Simulation summary

| formula | symmetry | method | result |
|---|---|---|---|
| Zr3C2As | P63/mmc | DFT (r2SCAN) | ε_2^inter(3 eV) 12; ε_2^inter(5 eV) 8.5 |
| YTaSn | P4/nmm | DFT (r2SCAN) | ε_2^inter(3 eV) 14; ε_2^inter(5 eV) 7.9 |
| In2GaBi | P2_1/m, no. 11 | r²SCAN+rVV10 | ε_2^inter(3 eV) 10; ε_2^inter(5 eV) 2.3 |
| Cu2NiSn | P4/mmm, no. 123 | DFT (r2SCAN) | ε_2^inter(0.5 eV) 31; ε_2^inter(0.75 eV) 14; ε_2^inter(1 eV) 7.0; ε_2^inter(1.25 eV) 9.2; ε_2^inter(1.5 eV) 14; ε_2^inter(2 eV) 13 |
| CoCuGa2 | P4/mmm, no. 123 | DFT (r2SCAN) | ε_2^inter(3 eV) 13; ε_2^inter(5 eV) 12 |
| Ca4Al3Si | Pmm2, no. 25 | DFT (r2SCAN) | ε_2^inter(3 eV) 9.1; ε_2^inter(5 eV) 6.1 |
| Ni5GeB | P4/mmm, no. 123 | DFT (r2SCAN) | ε_2^inter(3 eV) 11; ε_2^inter(5 eV) 7.4 |
| CsCl-type NpTe | - | r²SCAN+rVV10 | ε_2^inter(3 eV) 8.2; ε_2^inter(5 eV) 13 |
| La2IrPd | P21/m | DFT (r2SCAN) | ε_2^inter(3 eV) 14; ε_2^inter(5 eV) 9.2 |
| Ca2Rh4GeAs3 | P-4m2, no. 115 | DFT (r2SCAN) | ε_2^inter(3 eV) 7.0; ε_2^inter(5 eV) 6.1 |
| Mg2Rh3Sn | Cmmm, no. 65 | DFT (r2SCAN) | ε_2^inter(3 eV) 9.6; ε_2^inter(5 eV) 8.1 |
| Sc2Ni2In | P4/mbm | DFT (r2SCAN) | ε_2^inter(0.5 eV) 94; ε_2^inter(0.75 eV) 55; ε_2^inter(1 eV) 43; ε_2^inter(1.25 eV) 30; ε_2^inter(1.5 eV) 20; ε_2^inter(2 eV) 18 |
| Mn4ZnSiC2 | P-6m2, no. 187 | DFT (r2SCAN) | ε_2^inter(0.5 eV) 70; ε_2^inter(0.75 eV) 86; ε_2^inter(1 eV) 44; ε_2^inter(1.25 eV) 23; ε_2^inter(1.5 eV) 24; ε_2^inter(2 eV) 26 |
| ScMg4Pt5 | P4/mmm, no. 123 | DFT (r2SCAN) | ε_2^inter(0.5 eV) 58; ε_2^inter(0.75 eV) 36; ε_2^inter(1 eV) 27; ε_2^inter(1.25 eV) 25; ε_2^inter(1.5 eV) 22; ε_2^inter(2 eV) 15 |
| Ca5Al2 | R-3m, no. 166 | DFT (r2SCAN) | ε_2^inter(3 eV) 6.0; ε_2^inter(5 eV) 3.2 |
| Mg2PdSn2 | I4_1/amd, no. 141 | DFT (r2SCAN) | ε_2^inter(0.5 eV) 46; ε_2^inter(0.75 eV) 31; ε_2^inter(1 eV) 21; ε_2^inter(1.25 eV) 16; ε_2^inter(1.5 eV) 17; ε_2^inter(2 eV) 37 |